When a neutral Si vacancy in Co2HfSi2 in I4/mmm (25-atom cell, from the pure elements) is calculated with GGA-PBEsol, the formation energy is 3.6 eV.
When ordered K$_{0.5}$Na$_{0.5}$Al$_{0.5}$Ga$_{0.5}$Te$_{2}$ in I222, #23 is calculated with GGA-PBE, the electron effective mass is 0.29 electron masses.
We ran GGA-PBE on the (001) surface plane of RhO$_{2}$ (rhodium dioxide) in P4$_{2}$/mnm, #136 (d$_{slab}$ = 7.7 Å) and found that its surface energy is 2.0 J/m².
When a 2D form of Sn$_{5}$ZnO$_{6}$ in Pmm2, #25 (1 ML) is calculated with PBE0@PBE, the calculated smallest direct gap is 4.220 eV.